Computed values

Task: estimate the RPBE//rev-vdW-DF2 result for MoO2F2/Mo(111) (remark: the same calculation in rev-vdW-DF2 missed its lab check).
Answer: adsorption energy (negative if bound) -3.85 eV and formation energy (against Mo(s), HF(g), H2O(g) and H2(g)) -4.57 eV

Task: estimate the r2SCAN+rVV10 result for Ti(OEt)4 adsorbed on bare C54-TiSi2(001) (adsorbed as the whole molecule, 0.64 per square nanometre) (remark: not checked against measurements; the thin slab distorts; counts from the monomer, though the vapour can be largely dimers; the surface is metastable, as it has a lower form).
Answer: adsorption energy (negative if bound) -3.97 eV